First-principles data

Mg2Cr3VTe8 (magnesium chromium vanadium telluride) (No. 166) / r2SCAN+rVV10 / calculated E_gap 0.0 eV